Calculations on a neutral H interstitial in W2TiMoS8 in Pmm2 (24-atom cell) with rev-vdW-DF2 yield a density of states within about 0.4 eV of the Fermi energy of 0.208 states/eV per atom. Calculations on a neutral oxygen vacancy (V_{O}) (next to 4 Sc) in SrSc₂O₄ (strontium scandate) in Cmcm, #63 (42-atom cell) with BLYP yield a calculated maximum bandgap in the neighbourhood of the Fermi energy of 2.173 eV and a calculated ε(lowest unoccupied) − ε(highest occupied) of 0.352 eV. Calculations on a zinc-on-aluminum substitution (Zn_{Al}) (6-fold site) in Al₇Ti₆ in R3̄m, #166 (1 in 28) with HSE (remark: doubtful: it includes the strain energy of another functional's geometry) yield a substitutional energy of 0.23 eV. With r²SCAN, we obtain for a tin-on-copper substitution (Sn_{Cu}) in Ba₂CuO₃ in Immm, #71 (1 in 5) a substitutional energy of -0.10 eV.